1. tetragonal Al3Co(110) (P4/mmm), 3.9-Å-thick slab: PBE (remark: doubtful) N(E) within ~0.2 eV of E_F 0.971 states/eV per atom
2. monoclinic MoS4Ti (Cm): PBE+D3(BJ) average layer-to-layer distance 5.767 Å
3. rhombohedral As3Ga2In2Sb (R3m), neutral As_In (next to 3 As and 1 Sb), 32 atoms per supercell: r2SCAN average nearest-neighbor outward relaxation at the defect site -0.010 Å, displacement d_max of the most displaced host atom 0.034 Å
4. trigonal N3VZr2(10-10) (P-3m1), 8.1-Å-thick slab: PBEsol (remark: doubtful) workfunction 3.38 eV
5. tetragonal CuO2Sn (P4/nmm): PBE N(E) within ~0.4 eV of E_F 0.327 states/eV per atom
6. cubic Ge2Ru(111) (Fm-3m), 10.2-Å-thick slab: MACE-MPA-0 (machine-learned potential) surface formation energy 0.58 J/m²
7. orthorhombic Ba2O6SnTi (Amm2), neutral V_O (next to 1 Sn and 1 Ti), 40-atom cell, μ_i = μ_i(pure element): PBEsol E_form 4.28 eV
8. tetragonal BrCs2I5Pb2 (I4/mmm): PBE transverse wave speed c_T in a polycrystalline solid 1.222 km/s, Θ_D (elastic) 109.8 K
9. rhombohedral CoCu3 (R-3m): MEAM (force field) second-order elastic constant C44 45.57 GPa
10. Hf3S2Se2Te2 (C2/m), sheet, 2 layers: PBE+D3(BJ) (remark: doubtful) N(E) within ~0.2 eV of E_F 0.146 states/eV per atom
11. rhombohedral ordered InTe0.5Se0.5 (R3m): r²SCAN+D3(BJ) V/N 32.6 A^3/atom
12. MnVO4 (Cmmm), Ti substituting for V, 12.5% Ti: PBE N(E) within ~0.4 eV of E_F 0.354 states/eV per atom, spin polarization near the Fermi level 7.25 %, total magnetic moment per cell 28.48 Bohr magnetons, largest local magnetic moment (spin contribution) 2.687 Bohr magnetons
13. tetragonal Al2NbO12Sr4Ta (I4/mmm): r2SCAN (remark: doubtful) electron effective mass m* 0.44 m0
14. Co2PdNi (Pmmm), (110) surface, 8.3 Å film: PBEsol net spin moment 1.17 μB per atom
15. monoclinic ordered NiGe0.5Si0.5(010) (P21/m), 3.4-Å-thick slab: MACE-MPA-0 (machine-learned potential) surface formation energy 1.26 J/m²
16. Na2FeO4 (Cmcm), Mg substituting for Na (6-fold site), 25% Mg: LDA total magnetic moment per cell 4.999 Bohr magnetons, largest local magnetic moment (spin contribution) 1.799 Bohr magnetons
17. rutile HfO2 (P42/mnm), (110) surface, 13.8 Å film: HSE06 E_vac − E_VBM 8.42 eV
18. trigonal As3BIn2 (P3m1), neutral V_As (next to 1 B), biaxial ε_∥ = +3%, (0001) plane in the ordered lattice's basis, cell size 24 atoms, μ_i at pure-element values: PET-OMat-S (machine-learned potential) E_form 1.87 eV
19. tetragonal sodium tetraselenophosphate(001) (P-421c), 11.2-Å-thick slab: PBEsol E_vac − E_VBM 5.46 eV
20. MgZnO2 (Cm), Fe substituting for Zn (site 2 of 4), 12.5% Fe: PBEsol (remark: doubtful: the moment doesn't fit the electron count, so bands are partly filled on this k-mesh) total magnetic moment per cell 4.26 Bohr magnetons, largest local magnetic moment (spin contribution) 3.497 Bohr magnetons
21. monoclinic HfTe6VZr (Cm): PBE+D3(BJ) net spin moment 0.17 μB per atom
22. orthorhombic tungsten ditelluride (Pmn21): MACE-MPA-0 (machine-learned potential) (remark: doubtful: it includes the strain energy of another functional's geometry) formation enthalpy -0.14 eV/atom [observed: formation enthalpy = -38 kJ/mol (single crystal, 298.15 K, fluorine combustion calorimetry)]
23. rhombohedral LiNiOS (R3m): PBE+U calculated band gap 0.00 eV
24. AsBi3Sb2Se3Te6, two-dimensional crystal: LDA (remark: doubtful) E_vac − E_VBM 5.56 eV